First-principles data

| crystal | case | method | remark | result |
|---|---|---|---|---|
| SiHF2 adsorbed on Ru/Si-terminated CsCl-type RuSi(110) | - | rev-vdW-DF2 | this method missed its lab check | ΔE_f (vs. HF(g), SiH₄(g), H₂(g)) -3.82 eV |
| SiCl₂(a) → SiCl(a) + Cl(a) on the Mo(110) facet | - | harmonic transition-state theory on rev-vdW-DF2 | this method missed its lab check on barriers; further bonds break past the saddle | log10(k_1/s⁻¹), forward step, T = 200 °C 12.5; log10(k_1/s⁻¹), forward step, T = 300 °C 12.5; log10(k_1/s⁻¹), forward step, T = 400 °C 12.5; log10 k_b (s⁻¹ per site, unit coverages) at 300 °C 1.2; base-10 logarithm of the reactive sticking coefficient at 300 °C 0.0 |
| fluorinated monoclinic ZrO2(001), with 7.5 bridging F per nm², after adsorbing 1.9 HF per nm² | removal of one surface atom as H2O(g), 1.07 nm² cell | HSE06//r²SCAN+rVV10 | not checked against measurements; an upper bound | E_removal (easiest site found, any ligands from the surface) 1.45 eV |
| amorphous In-Zn mixed oxide with a molar In-to-Zn ratio of 1:3 | O atom (bonded to 4 Zn; 3.33 Å from the defect) at an O vacancy holding one H (charge -1; as H on metal; the missing O was bonded to 1 In and 3 Zn; nearest metals Zn at 1.5 Å, Zn at 1.7 Å, Zn at 1.8 Å, Zn at 2.6 Å and Zn at 2.9 Å) | r²SCAN | not checked against measurements; a learned potential made the glass; metals trap two of the electrons, and in HSE06 such forms are almost never as stable as charge +1; without the cell's charged background, about 0.2 eV higher per unit of positive charge; with the core hole its sign may differ | initial-state chemical shift of the O 1s binding energy from its mean in the defect-free film -0.28 eV; initial-state O 1s core-level binding energy shift relative to the same atom in the defect-free structure 0.08 eV |
| Ru(0001), with a quarter layer of O in hcp hollows (2×2) | reaction RuCp2 → Ru(C5H5)* + C5H5* (RuCp2 = bis(cyclopentadienyl)ruthenium), 1.01 nm² cell, gas at 10 Pa | transition-state theory on optB88-vdW//r²SCAN+rVV10 | r2SCAN+rVV10 missed its lab check on sticking probabilities; the product can fall back, so it assumes a further step that takes 1 s; the saddle covers only part of the step; with estimated vibrations | log10 of the net rate per site in s⁻¹ at 150 °C, ignoring competing reactions 1.0; log10 of the net rate per site in s⁻¹ at 250 °C, ignoring competing reactions -1.1; log10 of the net rate per site in s⁻¹ at 350 °C, ignoring competing reactions -3.0; log10 of the net rate per site in s⁻¹ at 450 °C, ignoring competing reactions -4.4 |
| the reaction WOCl4* + SiH3* → WOCl3* + SiH3Cl* on Si-terminated tetragonal WSi2(112) | - | harmonic transition-state theory on r²SCAN+rVV10//rev-vdW-DF2 | the same calculation in rev-vdW-DF2 missed its lab check on barriers; further bonds break past the saddle | log10 of the forward rate constant in site⁻¹ s⁻¹ at 200 °C and unit coverages -0.5; log10 of the forward rate constant in site⁻¹ s⁻¹ at 300 °C and unit coverages 1.6; log10 of the forward rate constant in site⁻¹ s⁻¹ at 400 °C and unit coverages 3.1 |
| 3C-SiC (F-43m) with Al on 3.12% of the Si sites (1.5×10²¹ cm⁻³) | periodic array of neutral dopants, at the undoped r2SCAN lattice, no spin-orbit coupling | r²SCAN | the same calculation in HSE06 missed its lab check | optical effective mass of holes m*_opt 0.751 m_0; bare plasma frequency ω_p 1.67 eV |
| Si-Si bond cleavage in Si(SiH₃)F₂-SiH₃ (a cluster model of silicon) by HF₂⁻ in aqueous solution | 3 further explicit waters, etchant at 1 mol/L, associative path | r²SCAN-D4/SMD//B3LYP-D4 | this method missed its lab check; the change with temperature is unreliable | log10(k_Eyring/s⁻¹) per bond at 80 °C with 1 mol/L etchant 3.1 |